First-principles data

compound  space group  system  theory  remark  result
O3-NaRhO2  R-3m  -4.5% biaxial strain in the (0001) plane, other dimensions held  PBEsol  -  hole mass (harmonic mean over directions) 2.837 m_e; energy relative to the unstrained cell 56.90 meV/atom; mean in-plane stress, positive in tension -20.19 GPa
ordered CdS0.5Se0.5  P-4m2  -  WC  -  hole mass (harmonic mean over directions) 0.200 m_e
cubic ZnKF3  -  -  r2SCAN  doubtful  hole mass (harmonic mean over directions) 1.124 m_e
AlGa2BN4  P-42m  -  PBEsol  -  hole mass (harmonic mean over directions) 0.608 m_e; shear modulus (Hill average) 140.0 GPa; Young's modulus (Hill average) 348.3 GPa; elastic constant C11 356.5 GPa; elastic constant C12 161.0 GPa